Computed values

Within HSE, interstitial H near the interface of SiO2 on GaN(1-100) (1.3 Å into the GaN from interface 2, bonded to 1 N at charge +1, bonded to 3 Ga at charge -1) (remark: one site in one model; the H stays a proton, with its electrons on the stack's own atoms; its depth differs with its charge; this method missed its lab check) is found to have an effective electron correlation energy, U_eff, of the defect in charge state 0 of -0.17 eV.